crystal, symmetry, method, remark, result
BeHg3TeS3, R3m, optB88-vdW, -, V/N 25.4 Å^3/atom
A15 Ti3Pd, -, DFT (PBEsol), without LO-TO splitting, maximum zone-center phonon frequency (no LO-TO splitting) 293 cm-1